First-principles data

DFT-HSE06 run on alpha-quartz SiO2 (P3221, no. 154), Zr substitutional on Si adjacent to a Hf substitutional on Si, charge +1, spin 1/2, about C1 symmetry, nucleus: O with 1 Hf at 2.08 Å and 1 Zr at 2.19 Å, with the most spin finished: oxygen-17 hyperfine interaction tensor eigenvalue closest to zero = 87.1 MHz, ¹⁷O principal hyperfine coupling constant (middle by magnitude) = 89.0 MHz, ¹⁷O HFC principal value Aii (greatest in magnitude) = -298 MHz, core spin-polarisation contribution to A_iso(¹⁷O) = 110 MHz